Ti3N (R-3c, rhombohedral), Ca in dilute solid solution
functional: DFT-LDA
heat of solution of Ca on Ti's site: 2.56 eV
heat of solution of Ca on Ti's site at saturation: 2.56 eV
change of volume by one atom of Ca on Ti's site: 7.3 Å³